DFT results

Within PBEsol + Landauer transport, the asymmetric 46.4° grain boundary (12 -11 5)/(16 -3 -5) (Σ29) in bcc W (remark: the same calculation in r2SCAN missed its lab check) is found to have a Sharvin-corrected specific resistance of 1.42 fΩ m², an average probability that an electron coming from the (12 -11 5) grain is reflected of 56.1 %, an average probability that an electron coming from the (16 -3 -5) grain is reflected of 57.8 % and a Landauer conductance divided by cross-sectional area of 0.4003 ×10¹⁵ S/m².